DFT results

Task: estimate the r²SCAN on HSE06 geometries result for interstitial Fe in zinc-blende GaAs (F-43m) (charge +2, spin 2, about C3v symmetry, nucleus: Ga with 4 As at 2.43 to 2.55 Å, 5.02 Å from the atom with the most spin, mean of 3 alike).
Answer: atomic spin population (Voronoi partitioning) 0.022 electrons

Q: What does DD-PBE0 on HSE06 geometries give for a vacancy of Ge next to interstitial F in diamond-cubic Ge (Fd-3m) (at the measured lattice, charge -1, spin 1, about Cs symmetry, nucleus: Ge with 4 Ge at 2.45 Å, 2.45 Å from the atom with the most spin, mean of 2 alike) (remark: the ground state is unsure; probably depends on the cell's size)?
A: The atomic spin population (Voronoi partitioning) is 0.045 electrons.

Q: What does HSE06 give for a Pd-on-Ti substitution in rutile (TiO2) (charge +2, spin 1, about Cs symmetry, nucleus: Pd with 6 O at 1.94 to 1.97 Å, part of the defect, 1.94 Å from the atom with the most spin) (remark: a lower, rearranged state exists)?
A: The atomic spin population (Voronoi partitioning) is 0.131 electrons, the s-projected spin magnetization within the atom's PAW sphere is -0.002 electrons, the Np↑ − Np↓ in the atom's PAW sphere is -0.005 electrons, the Nd↑ − Nd↓ in the atom's PAW sphere is 0.136 electrons and the f-electron spin density integrated over the atomic PAW sphere is 0.001 electrons.

Task: estimate the DD-PBE0 on HSE06 geometries result for the vacancy–Si complex (V_Ga–Si_Ga) in gallium phosphide GaP (charge +1, spin 3/2, about Cs symmetry, nucleus: Ga with 4 P at 2.34 to 2.39 Å, 5.98 Å from the atom with the most spin, mean of 2 alike) (remark: the ground state is unsure).
Answer: atomic spin population (Voronoi partitioning) 0.011 electrons

Task: estimate the DD-PBE0 on HSE06 geometries result for Al on Sn's site next to Al on Sn's site in rutile SnO2 (P42/mnm) (charge -1, spin 1/2, about Cs symmetry, nucleus: Sn with 6 O at 2.06 to 2.09 Å, 4.67 Å from the atom with the most spin).
Answer: atomic spin population (Voronoi partitioning) -0.001 electrons

Task: estimate the HSE06 result for the O–Hf complex (O_N–Hf_Si) in beta-Si3N4 (P63/m, hexagonal) (charge 0, spin 1/2, on the N site with 3 Si at a mean 1.73 Å, about Cs symmetry, nucleus: Hf with 4 N at 1.99 to 2.61 Å and 1 O at 2.08 Å, part of the defect and with the most spin) (remark: this charge is never the stable one).
Answer: atomic spin population (Voronoi partitioning) 0.466 electrons, s-projected spin magnetization within the atom's PAW sphere 0.003 electrons, Np↑ − Np↓ in the atom's PAW sphere 0.005 electrons and Nd↑ − Nd↓ in the atom's PAW sphere 0.392 electrons

Q: What does HSE06 give for In on Hf's site next to N on O's site in monoclinic HfO2 (P21/c) (charge +1, spin 1/2, on the O site with 3 Hf at a mean 2.08 Å, about C1 symmetry, nucleus: Hf with 7 O at 2.03 to 2.24 Å, 3.08 Å from the atom with the most spin)?
A: The atomic spin population (Voronoi partitioning) is 0.010 electrons, the s-projected spin magnetization within the atom's PAW sphere is 0.001 electrons, the Np↑ − Np↓ in the atom's PAW sphere is 0.001 electrons and the Nd↑ − Nd↓ in the atom's PAW sphere is 0.007 electrons.

Q: What does HSE06 give for the O–Ge complex (O_i–Ge_La) in A-type La2O3 (charge 0, spin 1/2, about C1 symmetry, nucleus: La with 8 O at 2.39 to 2.82 Å, 2.82 Å from the atom with the most spin, mean of 2 alike) (remark: this charge is never the stable one)?
A: The atomic spin population (Voronoi partitioning) is -0.007 electrons, the Np↑ − Np↓ in the atom's PAW sphere is -0.001 electrons, the Nd↑ − Nd↓ in the atom's PAW sphere is -0.003 electrons and the f-electron spin density integrated over the atomic PAW sphere is -0.001 electrons.

Q: What does r²SCAN on HSE06 geometries give for the H–Ag complex (H_i–Ag_Si) in Si (charge 0, spin 1, about C3v symmetry, nucleus: Si with 4 Si at 2.33 to 2.36 Å, 2.33 Å from the atom with the most spin, mean of 6 alike) (remark: not fully relaxed)?
A: The atomic spin population (Voronoi partitioning) is 0.029 electrons.

Task: estimate the PBEsol on HSE06 geometries result for the Si–Cl complex (Si_Zr–Cl_O) in m-ZrO2 (charge 0, spin 1/2, on the O site with 3 Zr at a mean 2.09 Å, about C1 symmetry, nucleus: Zr with 6 O at 2.11 to 2.30 Å and 1 Cl at 2.54 Å, with the most spin) (remark: this charge is never the stable one).
Answer: atomic spin population (Voronoi partitioning) 0.262 electrons

Task: estimate the r²SCAN on HSE06 geometries result for the vacancy–S complex (V_C–S_C) in diamond (C) (charge -1, spin 1/2, about D3d symmetry, nucleus: C with 4 C at 1.52 to 1.55 Å, 2.67 Å from the atom with the most spin, mean of 12 alike).
Answer: atomic spin population (Voronoi partitioning) -0.001 electrons

Task: estimate the DD-PBE0 on HSE06 geometries result for the vacancy–Ga complex (V_Si–Ga_Si) in zinc-blende Si0.5Ge0.5 (an ordered alloy, charge 0, spin 1/2, about C1 symmetry, nucleus: Si with 4 Ge at 2.39 to 2.42 Å, 6.0 Å from the atom with the most spin).
Answer: atomic spin population (Voronoi partitioning) 0.025 electrons

Task: estimate the PBEsol on HSE06 geometries result for a Te-on-O substitution in zinc oxide ZnO (charge +1, spin 1/2, about C1 symmetry, nucleus: Te with 4 Zn at 2.51 to 2.64 Å, part of the defect and with the most spin).
Answer: atomic spin population (Voronoi partitioning) 0.401 electrons

Task: estimate the PBEsol on HSE06 geometries result for an Ag-on-Ga substitution in monoclinic Ga2O3 (charge -1, spin 1/2, on the Ga site with 6 O at a mean 2.00 Å, about C1 symmetry, nucleus: Ag with 6 O at 2.08 to 2.41 Å, part of the defect and with the most spin).
Answer: atomic spin population (Voronoi partitioning) 0.475 electrons

Q: What does PBEsol on HSE06 geometries give for Mo on In's site next to Si on In's site in bixbyite In2O3 (Ia-3) (charge +2, spin 1, on the In site with 6 O at a mean 2.19 Å and the In site with 6 O at a mean 2.19 Å, about C1 symmetry, nucleus: Si with 4 O at 1.68 to 1.70 Å, part of the defect, 3.38 Å from the atom with the most spin)?
A: The atomic spin population (Voronoi partitioning) is 0.003 electrons.

Task: estimate the PBEsol on HSE06 geometries result for the F–Al complex (F_O–Al_Si) in hafnon (HfSiO4) (charge -1, spin 1/2, about Cs symmetry, nucleus: Si with 4 O at 1.60 to 1.63 Å, 3.64 Å from the atom with the most spin, mean of 2 alike) (remark: this charge is never the stable one).
Answer: atomic spin population (Voronoi partitioning) 0.009 electrons

Q: What does HSE06 give for a Ni-on-Ti substitution in antiferrodistortive TiSrO3 (charge -2, spin 1, about C4h symmetry, nucleus: Ti with 6 O at 1.82 to 2.05 Å, 3.85 Å from the atom with the most spin, mean of 6 alike) (remark: some of the distortion may be the host's own)?
A: The atomic spin population (Voronoi partitioning) is 0.010 electrons, the s-projected spin magnetization within the atom's PAW sphere is 0.001 electrons, the Np↑ − Np↓ in the atom's PAW sphere is 0.002 electrons and the Nd↑ − Nd↓ in the atom's PAW sphere is 0.011 electrons.

Q: What does r²SCAN on HSE06 geometries give for the P–C complex (P_Si–C_Si) in 4H-SiC (4H polytype, charge 0, spin 1/2, on the quasi-cubic site of Si and the quasi-cubic site of Si, about C1 symmetry, nucleus: Si with 4 C at 1.88 to 1.89 Å, 2.67 Å from the atom with the most spin) (remark: this charge is never the stable one)?
A: The atomic spin population (Voronoi partitioning) is 0.037 electrons.

Q: What does PBEsol on HSE06 geometries give for Si on Al's site next to Zr on Al's site in wurtzite AlN (P63mc) (charge 0, spin 1, about C1 symmetry, nucleus: Zr with 5 N at 2.12 to 2.67 Å, part of the defect and with the most spin)?
A: The atomic spin population (Voronoi partitioning) is 0.945 electrons.

Task: estimate the r²SCAN on HSE06 geometries result for an In-on-P antisite defect in indium phosphide InP (charge 0, spin 1, about C3v symmetry, nucleus: In with 3 P at 2.53 to 2.56 Å and 1 In at 2.79 Å, 2.79 Å from the atom with the most spin, mean of 3 alike).
Answer: atomic spin population (Voronoi partitioning) 0.188 electrons

Task: estimate the DD-PBE0 on HSE06 geometries result for Al on Si's site in ZrSiO4 (I41/amd) (charge 0, spin 1/2, about Cs symmetry, nucleus: Zr with 8 O at 2.07 to 2.30 Å, 2.22 Å from the atom with the most spin) (remark: a lower, rearranged state exists).
Answer: atomic spin population (Voronoi partitioning) -0.010 electrons

Q: What does PBEsol on HSE06 geometries give for the Ta–La complex (Ta_Hf–La_Hf) in ordered Hf0.5Zr0.5O2 (Pc, monoclinic) (polar orthorhombic phase, Hf and Zr in alternate (001) planes, charge +1, spin 1/2, about C1 symmetry, nucleus: Ta with 7 O at 1.87 to 2.27 Å, part of the defect, 3.75 Å from the atom with the most spin) (remark: a lower, rearranged state exists)?
A: The atomic spin population (Voronoi partitioning) is 0.000 electrons.

Task: estimate the PBEsol on HSE06 geometries result for C on O's site next to interstitial K in alpha-quartz SiO2 (P3221) (charge +1, spin 1, about C1 symmetry, nucleus: Si with 3 O at 1.59 to 1.63 Å and 1 C at 1.82 Å, 1.82 Å from the atom with the most spin).
Answer: atomic spin population (Voronoi partitioning) 0.039 electrons

Task: estimate the PBEsol on HSE06 geometries result for F on O's site next to P on Si's site in Si2N2O (Cmc21) (charge +1, spin 1/2, about C1 symmetry, nucleus: P with 3 N at 1.64 to 1.65 Å, part of the defect and with the most spin).
Answer: atomic spin population (Voronoi partitioning) 0.500 electrons

Q: What does DD-PBE0 on HSE06 geometries give for a Ni-on-Y substitution in cubic Y2O3 (charge -1, spin 1, on the Y site with 6 O at a mean 2.28 Å, about S6 symmetry, nucleus: Y with 6 O at 2.22 to 2.36 Å, 3.97 Å from the atom with the most spin, mean of 6 alike)?
A: The atomic spin population (Voronoi partitioning) is 0.001 electrons.

Q: What does PBEsol on HSE06 geometries give for In on Ga's site next to interstitial F in wurtzite GaN (P63mc) (charge 0, spin 1/2, about C1 symmetry, nucleus: In with 4 N at 2.12 to 2.14 Å, part of the defect, 3.44 Å from the atom with the most spin) (remark: this charge is never the stable one)?
A: The atomic spin population (Voronoi partitioning) is 0.000 electrons.